Computed values

Compound  Symmetry  Case  Functional  Remark  Result
ordered In0.2Al0.4Ga0.4Sb  Cc  -  r2SCAN  -  harmonic mean of the directional hole effective masses 0.127 mₑ; energy relative to the Imm2 ordering -0.856 meV atom⁻¹
Cu2PbSe2Te  Imm2  -  r2SCAN-L  -  density of electronic states g(E) within roughly 0.2 eV on either side of the Fermi level 0.650 states/eV per atom
SrPdF6  R-3  -  GLLB-SC  doubtful  CBM effective mass 5.65 mₑ
Ag6AsPS8  Pm  in the Ag6AsPSe8 lattice  r2SCAN  -  mean distance to the closest neighbouring atom 2.322 Å
Pb5GeO8  P-1  -  DD-r2SCANH  -  calculated lowest direct band-gap energy E_dir 3.790 eV
Ni5GaSe2  I4/mmm  ε_biax = -1% in the (001) plane  vdW-DF-cx  -  density of electronic states g(E) within roughly 0.2 eV on either side of the Fermi level 0.511 states/eV per atom
RbUO3Cl  P21/m  -  HSE06  -  calculated E_gap 3.81 eV
VPd5Te  P4/mmm  -  MACE-MPA-0 (machine-learned potential)  -  E_f -0.25 eV atom⁻¹